Computed values

TiO2 (space group P3221), +0.8% uniaxial strain along [1-100] by r2SCAN meta-GGA => total energy per atom referenced to zero strain 0.142 meV atom⁻¹, tension-positive uniaxial stress 0.399 GPa
ferroelectric orthorhombic HfO₂, +2% biaxial strain in (001), no Poisson relaxation by DFT (PBEsol) (remark: doubtful) => total energy per atom referenced to zero strain 13.72 meV atom⁻¹
TaCr₃Si₄ (tantalum chromium silicide) (space group No. 146), ε_[0001] = +1%, uniaxial by PET-OMat-S (machine-learned potential) => total energy per atom referenced to zero strain 1.141 meV atom⁻¹, tension-positive uniaxial stress 2.691 GPa
ordered Sc₀.₆Al₀.₄N (space group No. 166), ε_[112̄0] = +1.5%, uniaxial by PET-OMat-S (machine-learned potential) => total energy per atom referenced to zero strain 2.428 meV atom⁻¹, tension-positive uniaxial stress 4.936 GPa
SnGeSi₂O₈ (space group No. 5), -1.2% biaxial strain parallel to (100) by DFT (PBE) => total energy per atom referenced to zero strain 0.924 meV atom⁻¹, average in-plane stress (tensile positive) -0.480 GPa
Si₂GeO₆ (space group No. 21), ε_[100] = -2%, uniaxial by rigid-ion Morse (force field) => total energy per atom referenced to zero strain 2.232 meV atom⁻¹, tension-positive uniaxial stress -2.375 GPa
B20 CoSi, +2% axial strain along [001] at fixed cross-section by DFT (PBEsol) => total energy per atom referenced to zero strain 4.822 meV atom⁻¹, tension-positive uniaxial stress 7.339 GPa
ordered Hf₀.₇₅Zr₀.₂₅O₂ (space group No. 25), +3% biaxial strain parallel to (010) by PET-OMat-S+D3(BJ) (machine-learned potential) => total energy per atom referenced to zero strain 15.70 meV atom⁻¹, average in-plane stress (tensile positive) 6.883 GPa
Al₂InN₃ (aluminum indium nitride) (space group No. 36), +3% biaxial strain parallel to (001) by MACE-MPA-0 (machine-learned potential) => total energy per atom referenced to zero strain 24.59 meV atom⁻¹, average in-plane stress (tensile positive) 9.947 GPa
InGaAl₂N₄ (indium gallium aluminum nitride) (space group No. 8), -1.6% biaxial strain parallel to (001) by DFT (PBE) => total energy per atom referenced to zero strain 6.574 meV atom⁻¹, average in-plane stress (tensile positive) -5.198 GPa
ordered Sc₀.₅In₀.₅N (space group No. 123), ε_[110] = -1%, uniaxial by LAK => total energy per atom referenced to zero strain 1.196 meV atom⁻¹, tension-positive uniaxial stress -2.855 GPa
WSiC₂ (space group No. 156), strained +4.5% in shear between [11̄00] and [0001] by PET-OMat-S (machine-learned potential) => total energy per atom referenced to zero strain 2.907 meV atom⁻¹, tangential stress 1.839 GPa